First-principles data

Formula	Space group	Case	Theory	Remark	Result
AlB3P4	R3m	Sb substituting for P (site 3 of 4), 1 in 16	AM05	doubtful: it includes the strain energy of another functional's geometry	substitution energy 1.7 eV
Mo2La2C3(0 1 0)	C2/m	3.4 Å thick layer	DFT (r2SCAN)	-	density of states within about 0.2 eV of the Fermi level 0.698 states/eV per atom